Formula, System, Method, Remark, Result
clean TiN(100) slab, "surface Ti atom (bonded to 5 N, and to N of the adsorbate; 0.1 Å below the adsorbate-free surface's top heavy atom; one of 2 alike) beside intact adsorbed SiMe2(NMe2)2, surface coverage 0.86 nm⁻²", PBEsol ΔSCF on r2SCAN+rVV10 geometries, "its lab check passed, but had no case like this; the hole is probably overscreened in this small cell", core-level Ti 2p3/2 binding-energy shift (relative to the substrate's own line) 0.13 eV
bare C54-TiSi2(001), "surface Ti atom (bonded to 8 Si, and to C of the adsorbate; 0.1 Å above the adsorbate-free surface's top heavy atom) beside intact adsorbed MgCp2, coverage 0.64 per nm²", PBEsol ΔSCF on r2SCAN+rVV10 geometries, "its lab check passed, but had no case like this; the thin slab distorts; the surface is metastable, as it has a lower form; partly dissociated, with a bond stretched by over 18%", core-level Ti 2p3/2 binding-energy shift (relative to the substrate's own line) 0.67 eV
bare TiO₂ anatase (101) surface, "surface Ti atom (bonded to 7 O; 1.4 Å below the adsorbate-free surface's top heavy atom) beside reacted F2 (split into 2 × F (on Ti)), surface coverage 0.86 nm⁻²", HSE06 ΔSCF on r2SCAN+rVV10 geometries, "its lab check passed, but had no case like this; other products may be lower; less sure for a transition metal in a compound", core-level Ti 2p3/2 binding-energy shift (relative to the substrate's own line) 0.09 eV
amorphous InGaZnO4 with 6.9 OH per nm², "Ti atom (in C6H18N3Ti; bonded to 3 N, and to 2 O of the surface) of the adsorbed product of the step O-H* + Ti(NMe2)4 → O-Ti(NMe2)3* + HNMe2, coverage 0.86 per nm²", HSE06 ΔSCF on r2SCAN+rVV10 geometries, "not checked against measurements; one small patch, and a learned potential made the glass; the surface is metastable, as it has a lower form; the product may have lower forms; less sure for a transition metal in a compound", core-level Ti 2p3/2 binding-energy shift (relative to Ti bonded to 4 N in gaseous Ti(NMe2)4) 0.56 eV
1 ML H(fcc)/Ru(0001), "Ti atom (in C8H25N4Ti, which has no bond to the surface; bonded to 4 N) of reacted Ti(NMe2)4 (turned into C8H25N4Ti (with H from the slab, with no bond to the surface)), surface coverage 0.99 nm⁻²", r2SCAN ΔSCF on r2SCAN+rVV10 geometries, "not checked against measurements; other products may be lower; a charge-transfer final state, so the main line may lie higher; less sure for a transition metal in a compound", "core-level Ti 2p3/2 binding-energy shift (relative to Ti bonded to 4 N in gaseous Ti(NMe2)4, after adding the adsorbate-free surface's work function) 0.06 eV; final-state (screening) part of the Ti 2p3/2 shift (relative to Ti bonded to 4 N in gaseous Ti(NMe2)4, after adding the adsorbate-free surface's work function) -2.87 eV"
OH-terminated amorphous Al₂O₃ (7.2 OH nm⁻²), "Ti atom (bonded to 4 Cl, and to 2 O of the surface) of intact adsorbed TiCl4, surface coverage 0.90 nm⁻²", PBEsol ΔSCF on r2SCAN+rVV10 geometries, "not checked against measurements; one small patch, and a learned potential made the glass; the surface is metastable, as it has a lower form; less sure, as electrons probably drifted into a level that the hole pulls down; less sure for a transition metal in a compound", core-level Ti 2p3/2 binding-energy shift (relative to Ti bonded to 4 Cl in gaseous TiCl4) -1.83 eV
bare RuAl(110), "Ti atom (bonded to 4 Cl, and to Ru of the surface) of intact adsorbed TiCl4, coverage 1.00 per nm²", RPBE ΔSCF on r2SCAN+rVV10 geometries, "not checked against measurements; partly dissociated, with a bond stretched by over 18%; at best metastable, as a reacted form is lower; less sure for a transition metal in a compound", "core-level Ti 2p3/2 binding-energy shift (relative to Ti bonded to 4 Cl in gaseous TiCl4, after adding the adsorbate-free surface's work function) -5.35 eV"
clean NiAl(110) slab, "Ti atom (in I3Ti; bonded to 3 I, and to Ni of the surface) of reacted TiI4 (split into I3Ti (on Ni) and I (on Al and Ni)), surface coverage 1.08 nm⁻²", PBEsol ΔSCF on r2SCAN+rVV10 geometries, not checked against measurements; other products may be lower; less sure for a transition metal in a compound, "core-level Ti 2p3/2 binding-energy shift (relative to Ti bonded to 4 I in gaseous titanium tetraiodide, after adding the adsorbate-free surface's work function) -3.21 eV"
"Ir(111), with a quarter layer of O in fcc hollows (2×2)", "Ti atom (bonded to 4 N, and to O of the surface) of intact adsorbed Ti(NMe2)4, coverage 0.98 per nm²", PBEsol ΔSCF on r2SCAN+rVV10 geometries, "not checked against measurements; partly dissociated, with a bond stretched by over 18%; less sure for a transition metal in a compound", "core-level Ti 2p3/2 binding-energy shift (relative to Ti bonded to 4 N in gaseous Ti(NMe2)4, after adding the adsorbate-free surface's work function) 0.52 eV"